Simulation summary

Crystal	Symmetry	Functional	Direction-averaged CLTE at 300 K (full QHA with r2SCAN) [ppm/°C]	Proportion of the positive part of the thermal expansion coefficient α at 300 K cancelled by phonons with Grüneisen parameter γ < 0, from the r2SCAN functional [%]	r2SCAN-calculated κph/CLTE at T = 300 K [MW/m]	experiment
sillimanite (Al2O5Si)	-	DFT-r2SCAN	3.0	14	6.37	linear thermal expansion coefficient 6.58 10⁻⁶/K (sillimanite, 293 K)
As2CaO6	No. 162	DFT-r2SCAN	6.2	2	2.84	-